First-principles data

| crystal | system | method | result |
|---|---|---|---|
| the first transition state in the aqueous cleavage of the B-O bond of B(OH)F-OSi(OH)3 (a cluster model of borosilicate glass) by H2F3⁻ | 3 further explicit waters, etchant at 1 mol/L, associative path; at this point: B-F forms and 2 H transfers | ωB97M-V/SMD//B3LYP-D4 | B-O WBO (bond to leaving group) 0.96; intrinsic atomic orbital (IAO) charge on the B center 1.02 e; IAO atomic charge on the departing O atom -0.87 e; Wiberg bond order (WBO) of the forming boron–fluorine bond 0.18 |
| the third transition state in the aqueous cleavage of the B-O bond of B(OH)2-OSi(OH)3 (a cluster model of borosilicate glass) by HF2⁻ | 6 further explicit waters, etchant at 1 mol/L, associative path; at this point: B-O breaks | ωB97M-V/SMD//B3LYP-D4 | B-O WBO (bond to leaving group) 0.32; intrinsic atomic orbital (IAO) charge on the B center 0.97 e; IAO atomic charge on the departing O atom -0.83 e |